DFT results

amorphous HfO2 with 6.7 OH per nm², reaction O-H* + Hf(NMe2)4 → O-Hf(NMe2)3* + HNMe2 (Hf(NMe2)4 = tetrakis(dimethylamido)hafnium) at a full inhibitor layer of benzotriazole (bound by benzotriazole + OH* → C6H4N3* + H2O; 4.2 per nm²), 1.19 nm² cell, gas at 10 Pa
functional: transition-state theory on rev-vdW-DF2//r²SCAN+rVV10
remark: not checked against measurements; a higher saddle may lie on the way; a surface atom is drawn up, over an unknown barrier; an unconfirmed saddle; one patch of a glass that a learned potential made; with estimated vibrations
log10 of the net rate per site in s⁻¹, ignoring competing reactions (150 °C): -36.1
log10 of the net rate per site in s⁻¹, ignoring competing reactions (250 °C): -30.3
log10 of the net rate per site in s⁻¹, ignoring competing reactions (350 °C): -26.3

bare (100) face of TiN, reaction WOCl4 → WOCl3* + Cl* at a full inhibitor layer of butanethiol (bound by BuSH → C4H9S* + ½ H2; 5.6 per nm²), less one molecule per cell,, 1.78 nm² slab cell, gas phase at 10 Pa
functional: transition-state theory on optB88-vdW//r²SCAN+rVV10
remark: not checked against measurements; a product has no bond to the surface, and might desorb; other bonds change too; the adsorbed precursor is ionized, so this holds only at about one per cell; the inhibitors move aside, over an unknown barrier; the product can fall back, so it assumes a further step that takes 1 s; the reference layer relaxed to a lower form; the top may be a constrained point on the way into the layer; with estimated vibrations
log10 of the net rate per site in s⁻¹, ignoring competing reactions (250 °C): -8.9
log10 of the net rate per site in s⁻¹, ignoring competing reactions (400 °C): -10.1
log10 of the net rate per site in s⁻¹, ignoring competing reactions (550 °C): -10.8